1. GaAuZr (P$\bar{6}$m2): PBEsol + SOC T$_c$ assuming an effective Coulomb repulsion μ* of 0.10 0.00 K, T$_c$ assuming an effective Coulomb repulsion μ* of 0.16 0.00 K
2. HfSc$_4$N$_4$ (R$\bar{3}$m): PBEsol + SOC T$_c$ assuming an effective Coulomb repulsion μ* of 0.10 0.57 K, T$_c$ assuming an effective Coulomb repulsion μ* of 0.16 0.00 K
3. Ga$_2$V$_3$TiC$_2$ (P3m1): DFT (r2SCAN) T$_c$ assuming an effective Coulomb repulsion μ* of 0.10 0.00 K, T$_c$ assuming an effective Coulomb repulsion μ* of 0.16 0.00 K
4. Ir$_2$RhMg (Imm2): PBEsol + SOC T$_c$ assuming an effective Coulomb repulsion μ* of 0.10 0.00 K, T$_c$ assuming an effective Coulomb repulsion μ* of 0.16 0.00 K